[r2SCAN] atom of phosphorus in place of silicon at the coincidence boundary between Si-terminated (111) CoSi2 and N-terminated (0001) TaN of the WC structure type, A = 0.86 nm² per solute, coincidence lattice of 7:12 surface meshes, azimuthal rotation 10.9°, TaN strained by -2.2% and -2.2% (remark: not checked against measurements; an idealized interface, with no sites tried inside the TaN; a lower structure may exist; the clean interface may be only metastable; the conductor would break within itself first; the fracture surfaces are metastable): E_seg,FS (substitutional site in bulk CoSi2, solute on the CoSi2 fracture surface, negative if favourable) = -0.88 eV
[r2SCAN] atom of cobalt in place of silicon at the coincidence boundary between (0001)-oriented titanium and the Si-terminated (111) face of CoSi2, 1 antisite per 0.86 nm², 7:12 surface-cell coincidence, twist 10.9°, Ti strain -2.2% and -2.2% (remark: not checked against measurements; an idealized interface, with no sites tried inside the Ti; the partner has distorted; the host has moments that may be an artifact; the interface was relaxed in a higher electronic state; the conductor would break within itself first): free-surface segregation energy from a substitutional site in bulk CoSi2 (negative if bound) (antisite atom on the Ti fracture surface) = 0.70 eV